Calculated properties

Task: estimate the r²SCAN result for beryllium-doped InAlP2 (P-4m2) containing 3.4×10²⁰ cm⁻³ of substitutional Be_Al (3.12% of that sublattice) (ordered alloy, periodic array of neutral dopants, at the undoped r2SCAN lattice, no spin-orbit coupling) (remark: the same calculation in HSE06 missed its lab check).
Answer: optical effective mass along c (undoped host with as many holes in rigid bands) 0.715 m_e and optical effective mass perpendicular to c (undoped host with as many holes in rigid bands) 0.541 m_e

Task: estimate the LAK on r2SCAN geometries result for wurtzite CdS (P63mc) with Ga on 6.25% of the Cd sites (1.2×10²¹ cm⁻³) (periodic array of neutral dopants, at the undoped r2SCAN+rVV10 lattice, no spin-orbit coupling) (remark: the same calculation in HSE06 missed its lab check).
Answer: optical effective mass along c (undoped host with as many electrons in rigid bands) 0.490 m_e and optical effective mass perpendicular to c (undoped host with as many electrons in rigid bands) 0.518 m_e

Task: estimate the r²SCAN result for carbon-doped GaAlAs2 (P-4m2) containing 3.4×10²⁰ cm⁻³ of substitutional C_As (1.56% of that sublattice) (ordered alloy, periodic array of neutral dopants, at the undoped r2SCAN lattice, no spin-orbit coupling) (remark: the same calculation in HSE06 missed its lab check).
Answer: optical effective mass along c (undoped host with as many holes in rigid bands) 0.465 m_e and optical effective mass perpendicular to c (undoped host with as many holes in rigid bands) 0.469 m_e

Task: estimate the TASK on r2SCAN+rVV10 geometries result for 2H-MoTe2:Ta (P63/mmc, [Ta] = 2.6×10²⁰ cm⁻³, 2% of Mo sites) (bulk layered crystal, periodic array of neutral dopants, at the undoped r2SCAN+rVV10 lattice, no spin-orbit coupling) (remark: the same calculation in HSE06 missed its lab check).
Answer: optical effective mass along c (undoped host with as many holes in rigid bands) 1.67 m_e and optical effective mass perpendicular to c (undoped host with as many holes in rigid bands) 0.932 m_e

Task: estimate the LAK on r2SCAN geometries result for hexagonal wurtzite CdSe (P6₃mc) containing 2.4×10²⁰ Br per cm³ on Se sites, 1.39% of them (periodic array of neutral dopants, at the undoped r2SCAN+rVV10 lattice, no spin-orbit coupling) (remark: the same calculation in HSE06 missed its lab check).
Answer: optical effective mass along c (undoped host with as many electrons in rigid bands) 0.252 m_e and optical effective mass perpendicular to c (undoped host with as many electrons in rigid bands) 0.278 m_e